formula & space group & method & Zn–Br nearest-neighbor distance [Å] & K–Br nearest-neighbor distance [Å] \\
\hline
tetragonal K$_{3}$ZnBr$_{5}$ & I4/mcm & r2SCAN+rVV10 & 2.39 & 3.22 \\